First-principles data

SG4 gives ordered PbSe0.5Te0.5 (P3m1) an atomic volume of 38.5 Å³/atom.

DFT-LDA gives NaP3O4Br2 (Amm2) (remark: doubtful: it relaxed to a cell whose proportions differ from the given one's by over 8%) a CBM effective mass of 0.36 m_0.

r2SCAN meta-GGA predicts that Y2NiGa (P4/mmm) has a D(E) averaged from about 0.2 eV below to about 0.2 eV above E_F of 0.590 states/eV per atom and a ⟨v_F⟩ of 4.348 10⁵ m/s.

mBJ predicts that Ca4Hf3O10 (I4/mmm) has a CBM effective mass of 0.70 m_0.

r2SCAN+D3(BJ) predicts that NbS (P-6m2) (under uniaxial strain of +1.5% in the [1-100] direction) has a D(E) averaged from about 0.2 eV below to about 0.2 eV above E_F of 0.590 states/eV per atom, a ⟨v_F⟩ of 5.814 10⁵ m/s, an elastic strain energy of 2.731 meV atom⁻¹ and an axial stress under uniaxial loading (tensile positive) of 3.638 GPa.

r2SCAN meta-GGA predicts that TlGaO2 (Ima2) has a CBM effective mass of 0.50 m_0.

SG4 predicts that C2H3AgClN (P21/m) has a calculated direct gap E_g,dir of 3.263 eV.

SCAN+rVV10 gives NTe (Cmcm) (starting from the P21/c structure) a D(E) averaged from about 0.4 eV below to about 0.4 eV above E_F of 0.212 states/eV per atom and an energy difference ΔE with respect to the Cmcm phase of -0.93 meV atom⁻¹.

HSE06 hybrid DFT predicts that NaAs3O4I2 (Amm2) (at 4 GPa) has a lattice parameter a of 5.116 Å, a lattice constant b of 5.145 Å, a unit cell dimension c of 12.41 Å, a ρ_calc of 5.753 g/cc, an average nearest-neighbor distance ⟨d_NN⟩ of 2.237 Å and a minimum first-shell coordination distance d_min of O of 1.931 Å.

DFT (PBEsol) gives NiGe2 (Cmce) (ε_biax = +2% in the (010) plane) (remark: doubtful) an elastic strain energy of 8.559 meV atom⁻¹.

DFT (PBEsol) predicts that Co5Cu (P2/m) (+3% biaxial strain in the (010) plane, other dimensions held) has an average nearest-neighbor distance ⟨d_NN⟩ of 2.453 Å, a minimum first-shell coordination distance d_min of Co of 2.453 Å and a maximum first-shell bond length around cobalt of 2.561 Å.

OFR2 predicts that Nb5W4 (I4/mmm) (ε_biax = -1.5% in the (001) plane) has a D(E) averaged from about 0.2 eV below to about 0.2 eV above E_F of 0.753 states/eV per atom, an elastic strain energy of 9.383 meV atom⁻¹ and an average in-plane normal stress (+ tensile, − compressive) of -5.607 GPa.

rVV10 gives C8H28F6N2O4V2 (P-1) (pressurized to 1 GPa) (remark: without LO-TO splitting) an ω_max(Γ) of 3197 cm-1.

PET-OMAD-S (machine-learned potential) predicts that ZrSc2Pt3In3 (Amm2) (remark: without LO-TO splitting) has an ω_max(Γ) of 220 cm-1.

PBEsol+D3(BJ) gives KAlSe2 (I4/mcm) a calculated direct gap E_g,dir of 2.898 eV.

HSE06 hybrid DFT gives Y3Ru2In (P4/mmm) an atomic volume of 21.8 Å³/atom.

HSE06 hybrid DFT gives Co4FePtNi12 (P-1) (+2% uniaxial strain along [100], other dimensions held) a calculated energy band gap of 0.00 eV.

As measured, unstrained GaN (zincblende, F-43m) has an electron mass of 0.15 m_e (band edge). DFT-LDA predicts that zinc-blende GaN (under uniaxial strain of +1.6% in the [110] direction) has a CBM effective mass of 0.16 m_0.

r2SCAN meta-GGA gives LiY2Cu2 (P4/mbm) (pressurized to 4 GPa) (remark: doubtful) a D(E) averaged from about 0.2 eV below to about 0.2 eV above E_F of 0.756 states/eV per atom.

DFT (PBEsol) predicts that PtCuSn6 (R-3) has a ρ_calc of 8.590 g/cc, an average nearest-neighbor distance ⟨d_NN⟩ of 2.628 Å, a lattice parameter a of 6.364 Å, a unit cell dimension c of 16.05 Å and a mean bond length between the Cu site and its 6 nearest neighbours of 2.623 Å.

DFT-LDA gives Li2InBiCl6 (R-3) (remark: doubtful: it includes the strain energy of another functional's geometry) a formation energy of -1.42 eV per atom.

rev-vdW-DF2 predicts that Mg2CdGeS4 (Cm) (+3% biaxial strain in the (001) plane, other dimensions held) has an elastic strain energy of 16.06 meV atom⁻¹ and an average in-plane normal stress (+ tensile, − compressive) of 4.261 GPa.

HSE06 hybrid DFT gives RuNi3Cu4 (Cmm2) (applied [010]–[100] shear of +2.25%) a D(E) averaged from about 0.2 eV below to about 0.2 eV above E_F of 0.292 states/eV per atom, a spin polarisation in the vicinity of the Fermi level of -18.80 % and a maximum local spin moment of 1.463 μB.

MACE-MPA-0 (machine-learned potential) predicts that ordered Hf3Ga0.5Al0.5 (P-6m2) has an elastic modulus C44 of 52.38 GPa, a polycrystalline Poisson's ratio ν (Hill average) of 0.337, a longitudinal sound velocity v_l (polycrystalline) of 3.755 km s⁻¹, an isotropic aggregate V_S of 1.864 km s⁻¹ and a Debye temperature Θ_D from the average sound velocity of 228.5 K.